We ran r2SCAN meta-GGA on the Ru3B (10-11) surface (space group P6_322, #182) and found that its surface energy γ is 1.93 J m-2.